DFT (r2SCAN) predicts that Bi2Si2O7 [C2/m] has a formation energy of -2.24 eV atom⁻¹.